## the gas-phase protolysis InCp + CH3CH2OH → In(CH3CH2O) + CpH
ωB97X-D3(BJ) results
distance between the newly bonded In and O atoms in the first product: 2.02 angstrom
Mayer bond order of the new In-O bond in the first product: 0.85
In Hirshfeld charge (first product): 0.34 e
new H–C bond length in the second product: 1.11 angstrom
Mayer bond order (MBO) of the newly formed H–C bond in the second product: 0.92

## protolytic elimination of HF from InF3 + CH3CH2OH to form In(CH3CH2O)F2 in the gas phase
ωB97X-D3(BJ) results
distance between the newly bonded In and O atoms in the first product: 1.95 angstrom
Mayer bond order of the new In-O bond in the first product: 1.02
In Hirshfeld charge (first product): 0.89 e
new H–F bond length in the second product: 0.93 angstrom
Mayer bond order (MBO) of the newly formed H–F bond in the second product: 0.97